DFT results

Task: estimate the DFT (PBEsol) result for Ti5Mo3 (P4/mmm).
Answer: density of states within about 0.2 eV of the Fermi level 1.591 states/eV per atom

Task: estimate the r2SCAN+rVV10 result for PdTa2Te5Se (Cm).
Answer: density of states within about 0.2 eV of the Fermi level 0.208 states/eV per atom

Q: What does DFT (r2SCAN) give for ZrFeCo4 (F-43m)?
A: The density of states within about 0.2 eV of the Fermi level is 0.744 states/eV per atom, the spin polarisation near the Fermi level is -44.79 % and the largest spin moment on one atom is 3.106 μB.

Task: estimate the AM05 result for ZrAlNi6 (P4/mmm) (lattice parameters set to ZrCoNi6 values).
Answer: density of states within about 0.2 eV of the Fermi level 0.792 states/eV per atom

Q: What does PBEsol+SOC give for MnPd3Ni4 (I4/mmm)?
A: The density of states within about 0.2 eV of the Fermi level is 1.276 states/eV per atom, the largest spin moment on one atom is 3.436 μB and the largest orbital moment on one atom, in size is 0.044 μB.

Q: What does DFT (PBEsol) give for TaZnAl2 (P4/mmm)?
A: The density of states within about 0.2 eV of the Fermi level is 0.451 states/eV per atom, the mean Fermi velocity is 5.886 10⁵ m/s, the shear modulus (Hill average) is 79.29 GPa, the Young's modulus (Hill average) is 199.5 GPa, the energy relative to the I4/mmm structure is 23.12 meV/atom and the Poisson's ratio (Hill average) is 0.258.

Q: What does rev-vdW-DF2 give for VTiNbS6 (Cm)?
A: The density of states within about 0.2 eV of the Fermi level is 0.558 states/eV per atom, the spin polarisation near the Fermi level is 0.37 % and the largest spin moment on one atom is 0.923 μB.

Task: estimate the r2SCAN+D3(BJ) result for PdO2F5 (P1) (-1.2% uniaxial strain along [001]).
Answer: density of states within about 0.2 eV of the Fermi level 0.660 states/eV per atom, energy relative to the unstrained cell 0.193 meV/atom and uniaxial stress, positive in tension -0.397 GPa

Q: What does DFT (PBEsol) give for Au5Zn (P-62m)?
A: The density of states within about 0.2 eV of the Fermi level is 0.280 states/eV per atom.

Task: estimate the DFT (r2SCAN) result for Hf5Au (C2/m).
Answer: density of states within about 0.2 eV of the Fermi level 1.131 states/eV per atom

Task: estimate the DFT (PBEsol) result for CoNi3Ge2 (P4mm) (+0.8% isotropic strain within the (001) plane).
Answer: density of states within about 0.2 eV of the Fermi level 0.690 states/eV per atom, energy relative to the unstrained cell 1.201 meV/atom and mean in-plane stress, positive in tension 2.009 GPa

Task: estimate the DFT-LDA result for Ga2Sc2Se3Te3 (P2/m).
Answer: density of states within about 0.2 eV of the Fermi level 0.240 states/eV per atom

Q: What does rMS-RPBEl give for CoPtPd2Si5 (P3m1) (+3% [0001] uniaxial strain, lateral dimensions fixed)?
A: The density of states within about 0.2 eV of the Fermi level is 0.353 states/eV per atom.

Q: What does DFT (PBEsol) give for VCu5 (Cmmm) (on the lattice of VNi5)?
A: The density of states within about 0.2 eV of the Fermi level is 0.749 states/eV per atom, the spin polarisation near the Fermi level is 19.29 % and the largest spin moment on one atom is 1.320 μB.

Q: What does BEEF-vdW give for PtZrVTe6 (Cm)?
A: The density of states within about 0.2 eV of the Fermi level is 0.501 states/eV per atom, the spin polarisation near the Fermi level is 50.90 % and the largest spin moment on one atom is 1.562 μB.

Task: estimate the AM05 result for Mn2ZnC (R-3m).
Answer: density of states within about 0.2 eV of the Fermi level 0.629 states/eV per atom, mean Fermi velocity 2.424 10⁵ m/s, spin polarisation near the Fermi level -18.74 % and largest spin moment on one atom 2.188 μB

Task: estimate the DFT (r2SCAN) result for CaScSeS (R3m) (lattice parameters set to CaYSeS values).
Answer: density of states within about 0.2 eV of the Fermi level 0.527 states/eV per atom and mean Fermi velocity 4.105 10⁵ m/s

Q: What does TM give for Y3PbC (Pm-3m) (+0.8% biaxial strain in the (110) plane)?
A: The density of states within about 0.2 eV of the Fermi level is 0.476 states/eV per atom, the energy relative to the unstrained cell is 1.659 meV/atom and the mean in-plane stress, positive in tension is 1.473 GPa.

Q: What does rev-vdW-DF2 give for VMnGaC (P-6m2)?
A: The density of states within about 0.2 eV of the Fermi level is 0.800 states/eV per atom, the spin polarisation near the Fermi level is 10.79 % and the largest spin moment on one atom is 1.164 μB.

Task: estimate the optB88-vdW result for CrV3P4 (Pm).
Answer: density of states within about 0.2 eV of the Fermi level 0.541 states/eV per atom

Q: What does DFT (PBEsol) give for Pd8TeS (P-4) (+4.5% shear strain between [110] and [001])?
A: The density of states within about 0.2 eV of the Fermi level is 0.469 states/eV per atom, the energy relative to the unstrained cell is 4.346 meV/atom and the shear stress is 1.919 GPa.

Task: estimate the v2-sregTM result for TiTa4W5 (P4/mmm).
Answer: density of states within about 0.2 eV of the Fermi level 0.934 states/eV per atom

Task: estimate the SOGGA11 result for BaZnPb2 (I4/mmm).
Answer: density of states within about 0.2 eV of the Fermi level 0.491 states/eV per atom

Task: estimate the DFT (r2SCAN) result for MnP-type WP.
Answer: density of states within about 0.2 eV of the Fermi level 0.366 states/eV per atom